First-principles data

Q: What does rev-vdW-DF2 give for the cleavage of HCHO* into CH₂* and O* on the Al/Cu-terminated (101) surface of θ-phase CuAl₂?
A: The C-O distance in the transition state (breaking bond) is 2.05 Å, the magnitude of the transition state's imaginary frequency (rigid slab) is 412 cm-1, the net Bader charge on the adsorbate in the transition state is -2.15 e and the zero-point correction to the forward barrier is -0.09 eV.

Task: estimate the rev-vdW-DF2 result for the reaction CH3OH* → CH3* + OH* on Ir(111) precovered with 1.9 hfac per nm² (1.61 nm² cell, hfac: hexafluoroacetylacetonate).
Answer: C-O distance in the transition state (breaking bond) 2.00 Å, magnitude of the transition state's imaginary frequency (rigid slab) 595 cm-1, net Bader charge on the adsorbate in the transition state 0.04 e and zero-point correction to the forward barrier -0.13 eV

Q: What does rev-vdW-DF2 give for CH₃OH* → CH₃* + OH* on the Mo(321) surface with 1.2 PhEt nm⁻² preadsorbed (1.67 nm² cell, PhEt: ethylbenzene)?
A: The C-O distance in the transition state (breaking bond) is 1.83 Å, the magnitude of the transition state's imaginary frequency (rigid slab) is 526 cm-1, the net Bader charge on the adsorbate in the transition state is -0.38 e and the zero-point correction to the forward barrier is -0.14 eV.